crystal & symmetry & functional & result \\
\hline
orthorhombic AgPtSbS₃ & P2₁2₁2₁ & r²SCAN+rVV10 & crystallographic density D_x 6.81 g/cm³; formation energy ΔE_cp relative to the most competing phases 12 meV atom⁻¹; atomization energy per atom 3.89 eV/atom \\
orthorhombic LaIrCu (011) & Imma & DFT (r2SCAN) & surface energy σ 1.2 J m-2 \\
monoclinic CaSnI₄ & C2/m & perturbation theory (r²SCAN) & ε_inf specified in the AMSET settings 4.8 \\
orthorhombic CaSnO₃ & - & DFT (r2SCAN) & r2SCAN Boltzmann-transport lattice thermal conductivity κ_l along the best-conducting direction at 300 K 7.02 W m⁻¹ K⁻¹ \\